4H-SiC [P63mc], F–Be complex (F_i–Be_Si), 4H polytype, charge 0, spin 1/2, on the hexagonal site of Si, about Cs symmetry, nucleus: F with 1 C at 1.48 Å and 1 Be at 1.52 Å, part of the defect, 2.29 Å from the atom with the most spin / HSE06 (remark: in a test radical the isotropic part was over 25% off the all-electron value) / principal ¹⁹F hyperfine value (smallest in size): 427 MHz / principal ¹⁹F hyperfine value (middle in size): 427 MHz / principal ¹⁹F hyperfine value (largest in size): 538 MHz / core-polarization part of the isotropic ¹⁹F hyperfine coupling: -14.5 MHz